DFT results

| Formula | Symmetry | Case | Theory | Remark | Energy relative to the R3m order with 50% unlike pairs [meV/atom] |
|---|---|---|---|---|---|
| SrCa3Pt2Pd | R-3m | R-3m order with 25% unlike pairs | r2SCAN+SOC | doubtful: it includes the strain energy of another functional's geometry | 15.27 |